First-principles data

TiW3 in R-3m, (12-38) surface
functional: r2SCAN
surface energy: 3.34 J/m2